DFT results

| formula | symmetry | system | functional | remark | result |
|---|---|---|---|---|---|
| zirconium platinum sulfide (Zr3PtS8) | R-3m | (11-20)-plane biaxial strain: -2% | GFN1-xTB (tight binding) | - | m_h* (harmonic average over directions) 1.092 m₀ |
| SrPdF4 | I4/mcm | on the lattice of BaPdF4 | revPBE | doubtful | m_h* (harmonic average over directions) 7.569 m₀ |
| Y6ScInN8 | C2/m | +4.5% uniaxial strain along [100], other dimensions held | DFT (PBEsol) | - | m_h* (harmonic average over directions) 0.498 m₀; strain energy per atom 27.80 meV/atom; axial stress under uniaxial loading (tensile positive) 14.38 GPa |
| Mg4Sb2O9 | P-3c1 | - | DFT (PBE) | doubtful | m_h* (harmonic average over directions) 2.600 m₀ |
| hafnium zirconium oxide (Hf2ZrO6) | P-3m1 | - | PW91 | - | m_h* (harmonic average over directions) 0.720 m₀ |
| InGa2P2As | I-4m2 | - | WC | - | m_h* (harmonic average over directions) 0.089 m₀ |
| NaAgClBr | R3m | - | DFT (PBEsol) | - | m_h* (harmonic average over directions) 1.101 m₀ |
| MgZnSSe | P3m1 | at 1.5 GPa | r2SCAN meta-GGA | - | m_h* (harmonic average over directions) 0.454 m₀ |
| aluminum niobium oxide (AlNbO4) | P21/c | pressure: 6 GPa | PW91 | - | m_h* (harmonic average over directions) 1.588 m₀ |
| rubidium aluminum oxide (RbAlO2) | Fd-3m | - | DFT (PBEsol) | doubtful | m_h* (harmonic average over directions) 1.701 m₀ |
| cesium thallium chloride (CsTlCl3) | Fm-3m | - | r2SCAN meta-GGA | - | m_h* (harmonic average over directions) 0.613 m₀ |
| orthorhombic ZnSiN2 | Pna21 | - | rev-vdW-DF2 | - | m_h* (harmonic average over directions) 1.154 m₀ |